Compound  Symmetry  System  Theory  Result
PtCa2Ge2  C2/m  -  HISS  average DOS within approximately ±0.4 eV of the Fermi level 0.301 states/eV per atom
CaHg2  P6/mmm  neutral Hg vacancy, 36-atom cell  DFT-LDA  average DOS within approximately ±0.4 eV of the Fermi level 0.528 states/eV per atom
VNb2Ti3N6  Pmm2  -  DFT-LDA  average DOS within approximately ±0.4 eV of the Fermi level 0.507 states/eV per atom
1T-NbS2  -  -  rVV10  average DOS within approximately ±0.4 eV of the Fermi level 0.558 states/eV per atom
WV2CrN4  P-6m2  S-for-N substitution (S_N) (next to 3 V and 3 W), 1 out of 16  r²SCAN  average DOS within approximately ±0.4 eV of the Fermi level 0.531 states/eV per atom
SnAl3IrY3Ge  P3  neutral C at an interstitial site (C_i), 27-site supercell  HISS+SOC  average DOS within approximately ±0.4 eV of the Fermi level 0.234 states/eV per atom
GaTi3C  R-3m  Al-for-Ga substitution (Al_Ga), 1 out of 7  r²SCAN  average DOS within approximately ±0.4 eV of the Fermi level 0.637 states/eV per atom
W3TaS4Se4  Pm  Sb-for-W substitution (Sb_W) (site 3 of 3), 1 out of 6  optB88-vdW  average DOS within approximately ±0.4 eV of the Fermi level 0.382 states/eV per atom
Al3Ga3N5P  Cm  neutral vacant Al site (Va_Al) (next to 4 N), 36-site supercell  GGA-PBEsol  average DOS within approximately ±0.4 eV of the Fermi level 0.161 states/eV per atom
Ca2Pt4ZnSi3  P-4m2  neutral Ca-on-Zn antisite, 40-atom cell  r²SCAN+SOC  average DOS within approximately ±0.4 eV of the Fermi level 0.476 states/eV per atom
IrLaSbO6  P312  F-for-O substitution (F_O), 1 out of 18  SCAN+rVV10  average DOS within approximately ±0.4 eV of the Fermi level 0.238 states/eV per atom; spin polarization near the Fermi level -59.46 %; net magnetic moment of the simulation cell (spin only) 2 μ_B; highest spin moment of any atom 0.527 μ_B
α-AuTi  -  Y-for-Ti substitution (Y_Ti), 1 out of 16  r²SCAN+rVV10+SOC  average DOS within approximately ±0.4 eV of the Fermi level 0.596 states/eV per atom
Ta5Al3  Cmmm  Ti substituting for Ta (site 1 of 3), 1 in 20  optB86b-vdW  average DOS within approximately ±0.4 eV of the Fermi level 0.648 states/eV per atom
SnAu2Mg  P4/mmm  neutral antisite Mg on the Sn sublattice (Mg_Sn), 32-site supercell  r²SCAN  average DOS within approximately ±0.4 eV of the Fermi level 0.306 states/eV per atom
MoTiZr3C5  Cm  -  HSEsol  average DOS within approximately ±0.4 eV of the Fermi level 0.175 states/eV per atom
SnPt9Zr2  P4/mmm  neutral vacant Pt site (Va_Pt) (site 2 of 4), 24-site supercell  r²SCAN  average DOS within approximately ±0.4 eV of the Fermi level 0.225 states/eV per atom